Calculations on Y substituting for Ta in beta-TaNO (P21/c) (1 in 8) with HSE06 yield an energy of substitution of 2.1 eV.
With PBEsol, we obtain for a Pt-on-Al substitution in tantalum aluminum carbide Ta3AlC2 (P63/mmc) (1 out of 8) an energy of substitution of 0.4 eV.
Calculations on Pb substituting for Tl (next to 3 S) in Tl3SCl (C2/m) (1 in 18) with rMS-RPBEl (remark: doubtful: it includes the strain energy of another functional's geometry) yield an energy of substitution of 0.4 eV.
With PBEsol, we obtain for Si substituting for V (12-fold site) in V5Se4 (I4/m) (1 in 15) an energy of substitution of 1.6 eV.